DFT results

When corundum-type Ti₂O₃ is calculated with PBEsol+DMFT, the largest screened d-shell local moment in the paramagnetic phase is 0.159 Bohr magnetons, the largest instantaneous d-electron local moment is 1.329 Bohr magnetons and the mass enhancement factor is 1.359.

We ran PBEsol+DMFT on a neutral Nb vacancy (4-fold site) in BaNb5O8 (space group P4/m) (28-atom cell) and found that its largest screened d-shell local moment in the paramagnetic phase is 0.065 Bohr magnetons and its largest instantaneous d-electron local moment is 1.547 Bohr magnetons.

When YRu₂Ge₂(100) (space group I4/mmm, tetragonal) (4.2 Å film) is calculated with PBEsol+DMFT, the largest screened d-shell local moment in the paramagnetic phase is 0.321 Bohr magnetons, the largest instantaneous d-electron local moment is 1.532 Bohr magnetons and the mass enhancement factor is 1.339.

We ran PBEsol+DMFT on Ta2NbFe8Ga (space group P3m1) and found that its largest screened d-shell local moment in the paramagnetic phase is 0.658 Bohr magnetons and its largest instantaneous d-electron local moment is 1.894 Bohr magnetons.

When a freestanding sheet of TaMoS₄ (space group Pc, monoclinic) (1 layer) is calculated with PBEsol+DMFT, the largest screened d-shell local moment in the paramagnetic phase is 0.197 Bohr magnetons, the largest instantaneous d-electron local moment is 1.751 Bohr magnetons and the mass enhancement factor is 1.083.

When FeC₆N₆H₈O₂ (space group C2/m, monoclinic) is calculated with PBEsol+DMFT, the largest screened d-shell local moment in the paramagnetic phase is 3.799 Bohr magnetons and the largest instantaneous d-electron local moment is 3.833 Bohr magnetons.

When Hf_W in TaWMoP₃ (space group R3, rhombohedral) (1 in 4) is calculated with PBEsol+DMFT, the largest screened d-shell local moment in the paramagnetic phase is 0.091 Bohr magnetons and the largest instantaneous d-electron local moment is 1.739 Bohr magnetons.

When BaSr₂Fe₂O₆(101) (space group I4/mmm, tetragonal) (7.6 Å film) is calculated with PBEsol+DMFT (remark: not the ground state), the largest screened d-shell local moment in the paramagnetic phase is 4.690 Bohr magnetons and the largest instantaneous d-electron local moment is 4.719 Bohr magnetons.

When Fe₂Co₃Ga (space group P2/m, monoclinic) is calculated with PBEsol+DMFT, the largest screened d-shell local moment in the paramagnetic phase is 2.483 Bohr magnetons and the largest instantaneous d-electron local moment is 2.718 Bohr magnetons.

When neutral V_Mg in Mg₂MnRh₃ (space group P4/mmm, tetragonal) (24-atom cell) is calculated with PBEsol+DMFT, the largest screened d-shell local moment in the paramagnetic phase is 3.633 Bohr magnetons and the largest instantaneous d-electron local moment is 3.791 Bohr magnetons.

When Fe_Cu in CuInCrS₄ (space group Imma, orthorhombic) (1 in 4) is calculated with PBEsol+DMFT, the largest screened d-shell local moment in the paramagnetic phase is 3.226 Bohr magnetons and the largest instantaneous d-electron local moment is 3.332 Bohr magnetons.

We ran PBEsol+DMFT on Zr₃RuO(110) (space group Cmcm, orthorhombic) (6.3 Å film) and found that its largest screened d-shell local moment in the paramagnetic phase is 0.050 Bohr magnetons, its largest instantaneous d-electron local moment is 1.516 Bohr magnetons and its mass enhancement factor is 1.028.

When the (001) surface of pyrite-type FeTe2 (space group Pa-3) (6.2 Å film) is calculated with PBEsol+DMFT, the largest screened d-shell local moment in the paramagnetic phase is 1.599 Bohr magnetons and the largest instantaneous d-electron local moment is 2.128 Bohr magnetons.

When Nb₃Te₄ (space group P6₃/m, hexagonal) is calculated with PBEsol+DMFT, the largest screened d-shell local moment in the paramagnetic phase is 0.117 Bohr magnetons and the largest instantaneous d-electron local moment is 1.728 Bohr magnetons.

When Ta₂CrS₆ (space group C2/m, monoclinic) is calculated with PBEsol+DMFT, the largest screened d-shell local moment in the paramagnetic phase is 2.704 Bohr magnetons and the largest instantaneous d-electron local moment is 3.033 Bohr magnetons.

We ran PBEsol+DMFT on V₄C₂PS (space group P6̄m2, hexagonal) and found that its largest screened d-shell local moment in the paramagnetic phase is 0.180 Bohr magnetons, its largest instantaneous d-electron local moment is 1.796 Bohr magnetons and its mass enhancement factor is 1.226.